With r2SCAN meta-GGA, we obtain for the (100) surface of Zr2Zn (space group I4/mmm) (8.2 Å film) (remark: doubtful: it includes the strain energy of another functional's geometry) a surface energy of 1.85 J m⁻².
With r2SCAN meta-GGA, we obtain for the (11-20) surface of MoP (space group P63/mmc) (4.8 Å film) (remark: doubtful: it includes the strain energy of another functional's geometry) a surface energy of 2.19 J m⁻².
With DFT (PBE), we obtain for the (11-20) face of ordered Sc0.75In0.25N (space group R-3m, rhombohedral) (6.5 Å thick) a surface energy of 2.09 J m⁻².
Calculations on the (0 0 1) face of GeSiN2O (space group P21, monoclinic) (9.6 Å thick) with r2SCAN+D3(BJ)-ATM yield a surface energy of 1.80 J m⁻².
With PBE+U, we obtain for the (11-20) face of ordered Zn0.5Hg0.5Te (space group R3m, rhombohedral) (6.8 Å thick) (remark: doubtful: it includes the strain energy of another functional's geometry) a surface energy of 0.17 J m⁻².
Calculations on the (1 0 0) face of ferroelectric orthorhombic hafnium oxide (10.4 Å thick) with DFT (PBE) (remark: doubtful: it includes the strain energy of another functional's geometry) yield a surface energy of 1.28 J m⁻².
With DFT-LDA, we obtain for the (11-20) face of GaAl2Sb3 (space group P3m1, trigonal) (8.7 Å thick) (remark: doubtful: it includes the strain energy of another functional's geometry) a surface energy of 0.68 J m⁻².
With PET-OMat-S (machine-learned potential), we obtain for the (0 1 0) face of ordered NbAs0.5P0.5 (space group Imm2, orthorhombic) (3.4 Å thick) a surface energy of 1.82 J m⁻².
Calculations on the (1 1 0) face of ordered Sc0.5Al0.5N (space group P4/mmm, tetragonal) (6.4 Å thick) with DFT-LDA (remark: doubtful: it includes the strain energy of another functional's geometry) yield a surface energy of 1.37 J m⁻².
Calculations on the (1 0 0) face of gallium antimonide (space group I-4m2, tetragonal) (11.1 Å thick) with r2SCAN meta-GGA (remark: doubtful: it includes the strain energy of another functional's geometry) yield a surface energy of 0.34 J m⁻².
With DFT-LDA, we obtain for the (010) surface of monoclinic KO3Cl (space group P21/m) (16.8 Å film) (remark: doubtful: it includes the strain energy of another functional's geometry) a surface energy of 0.25 J m⁻².
Calculations on the (1 1 0) face of B2 potassium chloride (16.3 Å thick) with DFT (PBEsol) (remark: doubtful: it includes the strain energy of another functional's geometry) yield a surface energy of 0.22 J m⁻². In the lab, KCl (Fm-3m) shows a surface energy of 0.11 J/m² (298 K).
With r2SCAN+rVV10, we obtain for the (010) surface of Ga2Al2P3As (space group Cm) (5.9 Å film) (remark: doubtful: it includes the strain energy of another functional's geometry) a surface energy of 1.10 J m⁻².
Calculations on the (1 0 0) face of ordered Zr0.5Ti0.5Si (space group Pmn21, orthorhombic) (7.4 Å thick) with PET-MAD-S 1.6 (machine-learned potential) yield a surface energy of 1.98 J m⁻².
Calculations on the (11-20) face of CoAg (space group P-6m2, hexagonal) (9.5 Å thick) with MACE-MPA-0 (machine-learned potential) yield a surface energy of 0.70 J m⁻².
Calculations on the (0 1 0) face of TiTa3NbC5 (space group Imm2, orthorhombic) (8.9 Å thick) with DFT-LDA (remark: doubtful: it includes the strain energy of another functional's geometry) yield a surface energy of 2.07 J m⁻².